Simulation summary

Os (osmium) (P6_3/mmc), O interstitial (O(i)), in equilibrium with O2 at 1 bar, compound phases excluded; r2SCAN (remark: this method missed its lab check on heats of solution); log10 of the solubility in O atoms per host atom (100 °C) -39.8; log10 of the solubility in O atoms per host atom (400 °C) -24.2; log10 of the solubility in O atoms per host atom (800 °C) -17.0
TiSi (titanium monosilicide) (Pnma), O interstitial (O(i)), H2O/H2 atmosphere at 1 bar per gas, in the absence of compound formation; r2SCAN (remark: not checked against measurements); log10 of the solubility in O atoms per host atom (100 °C) -15.7; log10 of the solubility in O atoms per host atom (400 °C) -9.6; log10 of the solubility in O atoms per host atom (800 °C) -6.7
Au (gold) (Fm-3m), O interstitial (O(i)), H2O/H2 atmosphere at 1 bar per gas, in the absence of compound formation; r2SCAN (remark: this method missed its lab check on heats of solution); log10 of the solubility in O atoms per host atom (100 °C) -48.8; log10 of the solubility in O atoms per host atom (400 °C) -27.8; log10 of the solubility in O atoms per host atom (800 °C) -17.9
W (Im-3m), O trapped at a vacancy, vacancies in equilibrium, under 1 bar of O2, if no compound forms; RPBE on rescaled r2SCAN geometries (remark: not checked against measurements); log10 of the solubility in O atoms per host atom (100 °C) -22.6; log10 of the solubility in O atoms per host atom (400 °C) -14.2; log10 of the solubility in O atoms per host atom (800 °C) -10.2